- β-phase Si₃N₄(0001), clean and reconstructed, recoil ejection of Si from the surface, 1.50 nm² slab at 0 K, Si launched along the outward normal from 0.61 Å below the top atom, 4 bonds to substrate N: r2SCAN meta-GGA pre-kick mean Si-N bond length to the surface 1.76 Å, atoms-in-molecules (AIM) charge on the kicked Si before the impulse 3.00 e, pre-recoil average Bader net charge of the nitrogen atoms bonded to it -2.23 e